Within GGA-PBEsol, Sr3CuRuO6 [C2/c] is found to have a density of 5.862 g/cm³, a mean distance to the nearest neighbour of 2.119 Å, a lattice constant a of 9.250 Å, a lattice constant b of 9.633 Å, a lattice constant c of 6.661 Å and a β of the conventional cell of 92.03 °.

MoWCoNi$_2$Si$_4$ [C2, monoclinic] (C2 ordering, 100% unlike pairs) was studied in r²SCAN, where its density equals 7.549 g/cm³, its mean distance to the nearest neighbour equals 2.331 Å, its lattice constant a equals 6.685 Å, its lattice constant b equals 12.16 Å, its lattice constant c equals 6.688 Å and its β of the conventional cell equals 113.1 °.

Within GGA-PBEsol, MnFeCo2Pd4 [Pmm2] is found to have a density of 10.35 g/cm³, a mean distance to the nearest neighbour of 2.554 Å, a lattice constant a of 3.732 Å, a lattice constant b of 3.799 Å, a lattice constant c of 7.402 Å and a mean distance from the Pd site to its 12 nearest neighbours of 2.669 Å.

Within r²SCAN, Nb$_2$Mo$_5$ [R$\bar{3}$m, rhombohedral] is found to have a density of 9.705 g/cm³, a mean distance to the nearest neighbour of 2.726 Å, a lattice constant a of 4.510 Å, a lattice constant c of 19.40 Å and a mean distance from the Mo site to its 8 nearest neighbours of 2.759 Å.

Within r²SCAN, Nb$_3$W$_7$ [C2/m, monoclinic] is found to have a density of 15.79 g/cm³, a mean distance to the nearest neighbour of 2.761 Å, a lattice constant a of 13.59 Å, a lattice constant b of 4.535 Å, a lattice constant c of 5.551 Å and a β of the conventional cell of 105.8 °.

Within GGA-PBEsol, Mn$_4$VFeTi$_2$N$_2$ [I4/mmm, tetragonal] is found to have a density of 6.973 g/cm³, a mean distance to the nearest neighbour of 2.034 Å, a lattice constant a of 5.316 Å, a lattice constant c of 7.588 Å and a mean distance from the Ti site to its 8 nearest neighbours of 2.664 Å.

Within GGA-PBEsol, Co$_4$Mn$_3$Fe [Im$\bar{3}$m, cubic] is found to have a density of 8.527 g/cm³, a mean distance to the nearest neighbour of 2.435 Å, a lattice constant a of 5.623 Å and a mean distance from the Co site to its 12 nearest neighbours of 2.560 Å.

V$_6$MoFe [Cmmm, orthorhombic] was studied in r²SCAN, where its density equals 7.287 g/cm³, its mean distance to the nearest neighbour equals 2.542 Å, its lattice constant a equals 5.926 Å, its lattice constant b equals 8.488 Å, its lattice constant c equals 4.144 Å and its shortest distance from Mo to another atom equals 2.568 Å.

Within GGA-PBEsol, YPd$_2$Sn$_2$ [P4/nmm, tetragonal] is found to have a density of 8.467 g/cm³, a mean distance to the nearest neighbour of 2.740 Å, a lattice constant a of 4.402 Å, a lattice constant c of 10.91 Å and a mean distance from the Pd site to its first shell of neighbours of 2.628 Å.

CaCrF$_6$ [R$\bar{3}$m, rhombohedral] was studied in r²SCAN, where its density equals 3.701 g/cm³, its mean distance to the nearest neighbour equals 1.915 Å, its lattice constant a equals 6.909 Å, its lattice constant c equals 6.709 Å and its mean distance from the Ca site to its 12 nearest neighbours equals 2.607 Å.

Within rVV10, Ge6H16O4P2 [P-1] is found to have a density of 2.573 g/cm³, a mean distance to the nearest neighbour of 1.448 Å, a lattice constant a of 5.132 Å, a lattice constant b of 7.080 Å, a lattice constant c of 10.76 Å and a mean distance from the Ge site to its 2 nearest neighbours of 1.545 Å.

Within r²SCAN, MgCo$_3$V$_4$O$_{12}$ [Im$\bar{3}$, cubic] is found to have a density of 5.124 g/cm³, a mean distance to the nearest neighbour of 1.962 Å, a lattice constant a of 7.287 Å and a mean distance from the Mg site to its 12 nearest neighbours of 2.557 Å.

Within r²SCAN, BiVCl6 [R-3] is found to have a density of 3.912 g/cm³, a mean distance to the nearest neighbour of 2.432 Å, a lattice constant a of 6.333 Å, a lattice constant c of 17.33 Å and a mean distance from the Cl site to its first shell of neighbours of 2.388 Å.

Within GGA-PBEsol, AgMnS$_2$ [R3m, rhombohedral] is found to have a density of 5.862 g/cm³, a mean distance to the nearest neighbour of 2.318 Å, a lattice constant a of 3.284 Å, a lattice constant c of 20.65 Å and a mean distance from the S site to its first shell of neighbours of 2.422 Å.

Within GGA-PBEsol, ScTiMn$_2$ [P4/mmm, tetragonal] is found to have a density of 5.878 g/cm³, a mean distance to the nearest neighbour of 2.597 Å, a lattice constant a of 3.038 Å, a lattice constant c of 6.205 Å and a mean distance from the Mn site to its 13 nearest neighbours of 2.777 Å.

Within r²SCAN, V6InSn [Pm-3] is found to have a density of 7.410 g/cm³, a mean distance to the nearest neighbour of 2.536 Å, a lattice constant a of 4.944 Å and a mean distance from the V site to its 14 nearest neighbours of 2.873 Å.